Formula  Space group  System  Functional  Remark  Result
TiSi2-type TiGe2  -  (010) slab, t_film = 4.3 Å  PBEsol  -  WF 4.7 eV
Zr2MoAu  #123  (110) slab, t_film = 7.2 Å  optB88-vdW  -  electronic DOS in a window of about ±0.2 eV centered on the Fermi energy 1.049 states/eV per atom
NpIn3  #221  Zr_Np center, 1/8 substitution  PBEsol  -  a-axis length 4.534 Å; avg. dopant–NN distance (12 neighbors) 3.188 Å; ΔV/V (per-atom volumes) -0.929 %
NaZn2AlSeS3  #8  -  LDA  doubtful  harmonic mean of the directional hole effective masses 0.491 m_e